InMoAs22Te12Se24 (space group Pm) by r2SCAN+rVV10 → theoretical VBM–CBM gap 0.55 eV
monoclinic V2NiF12 (space group P2_1, No. 4) by r2SCAN+U+rVV10 → interlayer sliding barrier 1.03 meV/Å²
trigonal BeCu7Sc4(01-12) (space group P-3m1, No. 164) by r²SCAN → specific surface energy 1.62 J m-2
rhombohedral MgNd2SiO6 (space group R-3, No. 148) by r²SCAN → heat of formation -3.40 eV/atom
CaPb2S3 (space group C2/m) by r2SCAN+rVV10 → shear modulus of elasticity 34 GPa, E-modulus 87 GPa
monoclinic Hf2Cs2O5 (space group C2/m, No. 12) by r2SCAN+rVV10 → shear modulus of elasticity 27 GPa, E-modulus 72 GPa
orthorhombic GaCsSb2 (space group Cmme, No. 67) by r2SCAN+rVV10 → crystal density 5.06 g/cm³, cohesive energy (E_coh) 2.76 eV/atom
triclinic PbBi3Ge5O18As (space group P1, No. 1) by r2SCANh → volume 15.2 Å3/atom